* zinc-blende SiC (3C, F-43m) containing 7.6×10²⁰ V atoms/cm³ in place of 1.56% of the Si atoms, periodic dopant array, charge state q = 0, cell fixed to the undoped r2SCAN lattice, local symmetry -42m, no SOC: r2SCAN (remark: not checked against measurements; another form is close in energy, and other methods may prefer it) vanadium character of the conduction band edge 4.6 %, energy of the minority-spin conduction band edge relative to the majority-spin edge 0.011 eV